Simulation summary

With DFT-r2SCAN, we obtain for H trapped at a vacancy of Ta in Ta5N6 (space group P63/mcm) (the lowest of the inequivalent Ta sites) (remark: not checked against measurements; the real crystal is probably full of vacancies, unlike this ideal one; a site further from the vacancy may bind it more) a log₁₀ c$_{v}$ for 50% H trapping at 100 °C (c$_{v}$ in vacancies per host atom) of -2.8, a log₁₀ c$_{v}$ for 50% H trapping at 400 °C (c$_{v}$ in vacancies per host atom) of -2.1 and a log₁₀ c$_{v}$ for 50% H trapping at 800 °C (c$_{v}$ in vacancies per host atom) of -1.8.
Calculations on H at a vacancy trap on the Ta sublattice of tantalum silicide TaSi$_{2}$ (space group P6$_{2}$22, #180) with PBEsol on rescaled r2SCAN geometries (remark: not checked against measurements) yield a log₁₀ c$_{v}$ for 50% H trapping at 100 °C (c$_{v}$ in vacancies per host atom) of -8.2, a log₁₀ c$_{v}$ for 50% H trapping at 400 °C (c$_{v}$ in vacancies per host atom) of -4.9 and a log₁₀ c$_{v}$ for 50% H trapping at 800 °C (c$_{v}$ in vacancies per host atom) of -3.4.